DFT results

When TlCs$_4$Cl$_5$ (I4) ([100] axis strained by +2.4%, remaining dimensions unchanged) is calculated with PBEsol, the calculated direct band gap is 4.227 eV.
We ran HISS+SOC on HgTl$_2$SiSe$_4$ (I$\bar{4}$2m) and found that its calculated direct band gap is 1.397 eV.
When HgCd3Se2Te2 (Cmm2) is calculated with PBEsol (remark: doubtful: the gap is so narrow that the bands may be crossed or inverted), the calculated direct band gap is 0.037 eV.
We ran HSE06 on Zn$_2$Cd$_4$Se$_2$Te$_3$S (P1) and found that its calculated direct band gap is 1.619 eV.
We ran HSE06 on HfLi$_2$Na$_2$O$_4$ (C2/m) and found that its calculated direct band gap is 4.901 eV.
We ran HSE06 on SnSi2 (I-4m2) and found that its calculated direct band gap is 0.852 eV.
We ran DD-RSH-CAM on Sr$_2$SSe (R3m) and found that its calculated direct band gap is 4.320 eV.
We ran M06 on Ga2SSe2 (Imm2) (+1% biaxial strain in the (001) plane) and found that its calculated direct band gap is 3.007 eV.
When AuNCO (R-3) (at 4 GPa) is calculated with DD-r²SCANH+SOC, the calculated direct band gap is 3.359 eV.
We ran RS-DDH on HgCd$_2$MgS$_4$ (Pm) and found that its calculated direct band gap is 2.393 eV.
When tetragonal KRb2CsH4 (P4/mmm) (-4.5% (001) biaxial strain, out-of-plane dimension fixed) is calculated with DD-RSH-CAM, the calculated direct band gap is 4.781 eV.
When Mg2Cd2SSe3 (P3m1) (-1% biaxial strain in the (11-20) plane) is calculated with DD-r²SCANH, the calculated direct band gap is 2.942 eV.